DFT results

NaTlPuBr₆ (P3̄1c) by r2SCAN+U -> μ_0M_s 0.14 T
V₃NiC (P2₁/m) by DFT (r2SCAN) -> μ_0M_s 0.044 T, spin polarization at the Fermi level -5 %